First-principles data

Task: estimate the HSE06 on r2SCAN geometries result for an H atom (neighbours Ga at 1.52 Å (which has 3 O); nearest O at 2.32 and 2.63 Å) at an O vacancy holding one H (charge -1; as H on metal; the missing O was bonded to 1 In, 1 Ga and 1 Zn; nearest metals Zn at 1.7 Å, In at 1.9 Å, Ga at 2.3 Å, Ga at 2.6 Å and Ga at 3.1 Å) in amorphous InGaZnO4 (remark: such values missed their lab check, which had only other elements; a learned potential made the glass; it may ionize in a larger cell; metals trap two of the electrons, and in HSE06 such forms are almost never as stable as charge +1).
Answer: quadrupole coupling C_Q of ²H 0.083 MHz and field-gradient asymmetry η 0.06

Q: What does transition-state theory on r2SCAN+rVV10 give for a single Mg atom adsorbed on monolayer 1T-ZrS2 (remark: this method missed its lab check on barriers; may depend on the cell and k-mesh)?
A: The rate per path of hopping in the easiest direction (25 °C) is 6.2 s⁻¹, the rate per path of hopping in the easiest direction (100 °C) is 1600 s⁻¹, the rate per path of hopping in the easiest direction (250 °C) is 900000 s⁻¹ and the rate per path of hopping in the easiest direction (400 °C) is 3e+07 s⁻¹.

Q: What does RPBE//rev-vdW-DF2 give for SiH2I2* → SiH2I* + I* on F-precovered, Si-terminated tetragonal MoSi2(112) (14.5 F/nm²) (1.24 nm² cell) (remark: the surface itself rearranges; the layer rearranges into a higher form than its reference, and a lower one may exist; the layer has a lower arrangement that the search missed; may include a further rebuilding of the surface; only an estimate, as no saddle converged)?
A: The reverse activation barrier from the separately adsorbed products is 4.15 eV.

Q: What does r2SCAN+rVV10 on rescaled r2SCAN geometries give for a C interstitial defect (C(i)) in tantalum (Ta) (P4_2/mnm) (most stable site, C next to 7 Ta, C taken from diamond) (remark: the same calculation in r2SCAN missed its lab check on heats of solution)?
A: The solution energy (without zero-point energy) is -0.87 eV.

Task: estimate the harmonic transition-state theory on rev-vdW-DF2 result for N–O bond scission of NO* to N* + O* over the Al termination of Ni2Al3(10-11) (remark: this method missed its lab check on barriers).
Answer: log10 of the forward rate constant in s⁻¹ (200 °C) 12.8, log10 of the forward rate constant in s⁻¹ (300 °C) 12.8, log10 of the forward rate constant in s⁻¹ (400 °C) 12.9 and log10 of the backward rate constant in s⁻¹ (300 °C, per site at unit coverages) -17.9

Q: What does HSE06 give for Mg on the Hf site paired with N on the O site (Mg(Hf)–N(O)) in HZO (HfZrO4) (Pc) (polar orthorhombic phase, Hf and Zr in alternate (001) planes, charge +2, spin 1/2, on the O site with 2 Hf and 1 Zr at a mean 2.11 Å, about C1 symmetry, nucleus: N with 2 O at 1.34 to 1.36 Å, 1 Mg at 2.30 Å and 1 Hf at 2.31 Å, part of the defect and with the most spin)?
A: The isotropic ¹⁴N hyperfine coupling a is 36.0 MHz, the axial ¹⁴N hyperfine coupling b (A∥ = a + 2b) is 36.8 MHz, the quadrupole coupling eQVzz/h of ¹⁴N is 4.67 MHz, the field-gradient asymmetry η is 0.35, the net spin on the atom (in its Voronoi cell) is 0.599 electrons and the net s spin on the atom (in its PAW sphere) is 0.020 electrons.

Q: What does r2SCAN give for B on the Si site paired with C on the N site (B(Si)–C(N)) in beta-silicon nitride (P6_3/m) (on the N site with 3 Si neighbours at a mean 1.73 Å, net spin 0 μB at charge 0 and 1 μB at charge -1) (remark: such values missed their lab check)?
A: The relaxation energy (charge 0, from the geometry of charge -1) is 0.58 eV, the Huang Rhys factor (charge 0, from the geometry of charge -1) is 12, the effective phonon energy (charge 0, along the 0/-1 configuration coordinate) is 35 meV, the relaxation energy (charge -1, from the geometry of charge 0) is 2.96 eV, the Huang Rhys factor (charge -1, from the geometry of charge 0) is 60 and the effective phonon energy (charge -1, along the 0/-1 configuration coordinate) is 47 meV.

Task: estimate the ωB97X-D3(BJ) result for the exchange reaction TaH(CH3)2Cl2(g) + SiH4(g) → TaH2(CH3)Cl2(g) + SiH3CH3(g).
Answer: Ta-C distance (reacting bond in the first reactant) 2.13 Å, Ta-C Mayer bond order (reacting bond in the first reactant) 1.10, Hirshfeld charge on the Ta in the first reactant 0.63 e, Si-H distance (reacting bond in the second reactant) 1.48 Å, Si-H Mayer bond order (reacting bond in the second reactant) 0.96 and Hirshfeld charge on the Si in the second reactant 0.29 e